First-principles data

Calculations on an O atom (neighbours In at 2.09 Å (which has 5 O), In at 2.18 Å (5 O), In at 2.29 Å (5 O), In at 2.45 Å (7 O); 2.47 Å from the defect) at an O vacancy holding one H (charge +1; as H on metal; the missing O was bonded to 3 In; nearest metals In at 1.6 Å, In at 2.2 Å, In at 2.4 Å, In at 3.1 Å and In at 3.8 Å) in non-crystalline In2O3 with r²SCAN (remark: not checked against measurements; a learned potential made the glass; includes a lasting rearrangement of the glass; without the cell's charged background, about 0.2 eV higher per unit of positive charge; with the core hole its sign may differ) yield a ΔEB(O 1s, initial state) with respect to the pristine-film O average of 0.15 eV and an initial-state O 1s core-level binding energy shift relative to the same atom in the defect-free structure of 0.67 eV.
Calculations on an O atom (bonded to 1 Ga and 3 Zn; 3.59 Å from the defect) at an O vacancy (charge 0; the missing O was bonded to 1 In, 1 Ga and 2 Zn; nearest metals Ga at 1.7 Å, Zn at 1.7 Å, Zn at 1.9 Å, In at 2.8 Å and Ga at 3.5 Å) in a-In–Ga–Zn–O with cation ratio In:Ga:Zn = 1:3:6 with HSE06 on r2SCAN geometries (remark: such values missed their lab check; a learned potential made the glass) yield an oxygen-17 quadrupolar coupling C_Q of 4.17 MHz.
With PBEsol on r2SCAN geometries, we obtain for the silicon interstitial in titanium diboride (space group P6/mmm) (remark: not checked against measurements; may not be converged with the cell's size; it pushes an atom of B off its site) a heat of solution of Si from bulk silicon of 8.18 eV.
Calculations on the reaction Nb(CH3NCH2)(N(CH3)2)* → Nb(N(CH3)2)* + CH3NCH2* on Si-terminated NbSi2(10-12) with harmonic transition-state theory on r2SCAN+rVV10//rev-vdW-DF2 (remark: the same calculation in rev-vdW-DF2 missed its lab check on barriers; the saddle has no imaginary mode on a rigid slab) yield a log₁₀ of the forward rate constant kf (s⁻¹) at 200 °C of -0.3, a log₁₀ of the forward rate constant kf (s⁻¹) at 300 °C of 2.2, a log₁₀ of the forward rate constant kf (s⁻¹) at 400 °C of 3.9 and a 300 °C reverse rate constant per site at unit coverages, log10(k/s⁻¹) of 3.1.
Calculations on CH3 adsorbed on bare TiN(100) (coverage 0.86 per nm², intact) with r2SCAN+rVV10 yield a surface deformation energy of 0.57 eV, a distortion energy of the adsorbate, E_dist,ads of 0.40 eV, an interaction energy between the deformed adsorbate and the deformed surface of -2.84 eV, a non-local van der Waals contribution to the adsorption energy of -0.12 eV, a ΔZPE_ads of 0.11 eV and a highest harmonic vibrational frequency of the adsorbate of 3056 1/cm.
With HISS, we obtain for a peroxide-type STH defect (q = +2) in a-InGaZnO (In/Ga/Zn = 2/1/1) (in the few-Å vicinity of a VBM O atom, initially threefold coordinated (Ga 1.94 Å, Zn 1.95 Å, In 2.06 Å)) (remark: a learned potential made the glass; not checked against measurements, and a related check on crystals missed; a single hole may be bound too weakly; one site in one model) an effective U of the defect of -0.88 eV.
Calculations on aluminum cluster (n = 2) on a bare theta-phase TaN(0001) substrate with an tantalum-terminated surface (most stable configuration found, no reaction with the surface) with r2SCAN+rVV10 (remark: this method missed its lab check; the program warned about an electronic state; the slab's magnetism may be an artefact) yield a binding energy per atom relative to isolated adatoms (positive = bound) of 0.07 eV, an adatom detachment energy (one atom, final state an isolated adatom) of 0.14 eV, a formation energy per atom with respect to bulk metal of -0.51 eV and an average energy per atom needed to remove all atoms of the cluster from the surface to vacuum as free atoms of 4.25 eV.
With r2SCAN+rVV10//rev-vdW-DF2, we obtain for a C5H5 adsorbate layer on the copper (111) surface (periodic surface cell of 1.41 square nanometres) (remark: not checked against measurements) an integral formation energy per adsorbate at 0.7 nm⁻², CH4(g)/H2(g) references of 5.56 eV, an integral formation energy per adsorbate at 1.4 nm⁻², CH4(g)/H2(g) references of 5.61 eV, an integral formation energy per adsorbate at 2.1 nm⁻², CH4(g)/H2(g) references of 5.68 eV, an integral formation energy per adsorbate at 2.8 nm⁻², CH4(g)/H2(g) references of 5.74 eV, an integral formation energy per adsorbate at 3.5 nm⁻², CH4(g)/H2(g) references of 6.10 eV and an integral formation energy per adsorbate at 4.3 nm⁻², CH4(g)/H2(g) references of 6.43 eV.
Calculations on a C atom (bonded to 2 H, O and C) of intact adsorbed EtOH on clean Ir(111) (at a coverage of 0.98/nm²) with RPBE ΔSCF on r2SCAN+rVV10 geometries (remark: not checked against measurements) yield a core-level C 1s binding-energy shift (relative to C bonded to 2 H, O and C in gaseous EtOH, after adding the adsorbate-free surface's work function) of -0.92 eV.
With BEEF-vdW on rescaled rev-vdW-DF2 geometries, we obtain for Al in place of one Ni atom in the top plane of the ferromagnetic Ni(100) surface (remark: the same calculation in rev-vdW-DF2 missed its lab check on pure metals) a substitution energy of Al for Ni relative to solid Al and ferromagnetic bulk Ni of -1.56 eV and a seg. energy (ref. like site at depth 5.2 Å, negative favors this site) of 0.00 eV.
With rev-vdW-DF2//r2SCAN+rVV10, we obtain for RuO4 adsorbed on a full inhibitor layer of butanoic acid (bound by nPrCOOH + OH* → C4H7O2* + H2O; 3.4 per nm²) on OH-terminated amorphous SiO2 (4.1 OH nm⁻²) (1.45 nm² periodic slab model) (remark: not checked against measurements; one patch of a glass that a learned potential made; the slab has a lower form) a non-dissociative adsorption energy (negative if bound) of -0.41 eV.
With LC-ωPBE-D3(BJ)/SMD//B3LYP-D4, we obtain for the Si(SiH3)2F-H + HO2⁻ reaction (aqueous Si-H oxidation, cluster model of Si) (stepwise oxidative pathway, 1 M etchant, 3 added explicit waters) (remark: this method missed its lab check) a ΔG(separated reactants → reactant complex) at 25 °C of 8.5 kJ mol⁻¹, a G_rel of the intermediate (adduct, 25 °C, separated reactants as reference) of -23.2 kJ mol⁻¹, a ΔG(25 °C) for separated reactants → TS2 (Si–H and O–O cleavage with H–O formation and H transfer) of 61.4 kJ mol⁻¹ and a Gibbs free energy of the product complex relative to the separated reactants at 25 °C of -448.4 kJ mol⁻¹.
With scalar-relativistic r2SCAN, we obtain for the argon–chromium neutral-atom pair in isolation (lowest state found, V(r)/(Z_1Z_2e²/4πε_0r)) (remark: not checked against measurements) a ratio of the interatomic potential to the unscreened nuclear Coulomb repulsion at 1.8 Å of 0.00109, a ratio of the interatomic potential to the unscreened nuclear Coulomb repulsion at 2 Å of 0.000559, a ratio of the interatomic potential to the unscreened nuclear Coulomb repulsion at 2.2 Å of 0.000296, a ratio of the interatomic potential to the unscreened nuclear Coulomb repulsion at 2.4 Å of 0.000164, a ratio of the interatomic potential to the unscreened nuclear Coulomb repulsion at 2.6 Å of 9.38e-05 and a ratio of the interatomic potential to the unscreened nuclear Coulomb repulsion at 2.8 Å of 5.41e-05.
With r²SCAN, we obtain for the complex formed by tin at a substitutional site and the hydrogen interstitial in silicon (charge -1, C3v symmetry, local vibrational mode: the 2nd highest of 2, a bend or wag of H across its bond to Si, 2-fold degenerate) a change in harmonic wavenumber upon deuteration at the defect's H site of -215.7 1/cm and a harmonic H/D frequency ratio with the defect's H replaced by D of 1.386.
With RPBE on rescaled r2SCAN geometries, we obtain for the hydrogen interstitial in trimolybdenum silicide (space group Pm-3n) (P_H2 = 1 bar, solid solution only, compounds not considered) (remark: not checked against measurements) a base-10 logarithm of the solid solubility of hydrogen at 100 °C in atoms per matrix atom of -19.5, a base-10 logarithm of the solid solubility of hydrogen at 400 °C in atoms per matrix atom of -12.2 and a base-10 logarithm of the solid solubility of hydrogen at 800 °C in atoms per matrix atom of -8.8.
With rev-vdW-DF2 on r2SCAN+rVV10 geometries, we obtain for one CO2 molecule in amorphous SiN:H containing 20 at.% hydrogen (modeled as Si44N62H26) (remark: not checked against measurements; the glass is a bond-switching model; for the intact gas, which may also react with the glass) a ΔE_sol (free gas → lowest-energy site, negative if exothermic, median over 5 cells) of -0.06 eV.